crystal & case & method & remark & result \\
\hline
lone copper atom on a free-standing one-layer 1T-ZrS2 membrane with one missing S atom in the top face & landing site for approach from below & r2SCAN+rVV10 & this method missed its lab check & Δz from the sheet mid-plane (positive upward) -1.63 angstrom \\
one Ti atom on unsupported 1T-PtSe2 monolayer with one missing Pt atom & landing site for approach from below & r2SCAN+rVV10 & this method missed its lab check; the atom pulls one of the sheet's from its place & Δz from the sheet mid-plane (positive upward) -1.27 angstrom \\
one Ru atom on free-standing monolayer 1H-MoSe2 with a vacancy of one Mo and three of its Se neighbours (cut from the upper face) & where it lands from below & r2SCAN+rVV10 & this method missed its lab check & Δz from the sheet mid-plane (positive upward) -0.22 angstrom \\
single Na atom on suspended single-layer 1H-WS2 with one V_S in the top face & adsorbed from above & r2SCAN+rVV10 & this method missed its lab check & Δz from the sheet mid-plane (positive upward) 2.79 angstrom \\
lone titanium atom on a free-standing one-layer 1T-TiS2 membrane with one missing S atom in the top face & adsorbed from above & r2SCAN+rVV10 & this method missed its lab check & Δz from the sheet mid-plane (positive upward) 1.33 angstrom \\
single Pd atom on unsupported 1H-phase WSe2 monolayer with one W atom removed & landing site for approach from below & r2SCAN+rVV10 & this method missed its lab check & Δz from the sheet mid-plane (positive upward) -0.18 angstrom \\
lone platinum atom on a free-standing one-layer 1T-TiS2 membrane with one missing S atom in the top face & activated state for permeation through the membrane & r2SCAN+rVV10 & - & Δz from the sheet mid-plane (positive upward) 0.16 angstrom; QTAIM charge of Pt -0.50 e; closest Pt–Ti distance 2.41 angstrom; closest Pt–S distance 2.46 angstrom; sheet deformation energy 0.87 eV \\
Rh adatom on a free-standing 1H-MoS2 monolayer with a single top-side S vacancy, biaxially stretched by 2% & landing site for approach from below & r2SCAN+rVV10 & this method missed its lab check & Δz from the sheet mid-plane (positive upward) -2.68 angstrom \\
one Cs atom on free-standing monolayer 1H-MoS2 with O in place of one S of the upper face & where it lands from below & r2SCAN+rVV10 & this method missed its lab check & Δz from the sheet mid-plane (positive upward) -4.42 angstrom \\
lone hafnium atom on a free-standing one-layer 1T-PtS2 membrane with one missing S atom in the top face & activated state for permeation through the membrane & r2SCAN+rVV10 & - & Δz from the sheet mid-plane (positive upward) -2.25 angstrom; QTAIM charge of Hf 1.72 e; Hirshfeld-partitioned spin magnetization on Hf 0.47 Bohr magnetons; total spin magnetic moment 2 Bohr magnetons; closest Hf–S distance 2.33 angstrom; closest Hf–Pt distance 2.93 angstrom \\
isolated Sr atom on substrate-free 1H-MoS2 single layer with a same-side S vacancy pair on nearest-neighbour sites of the upper face & landing site for approach from below & r2SCAN+rVV10 & this method missed its lab check & Δz from the sheet mid-plane (positive upward) -3.47 angstrom \\
one cesium atom on an unsupported hexagonal BN monolayer with a 21.8° tilt boundary of five- and seven-membered rings, with B-B bonds & landing site for approach from below & r2SCAN+rVV10 & this method missed its lab check & Δz from the sheet mid-plane (positive upward) -2.71 angstrom \\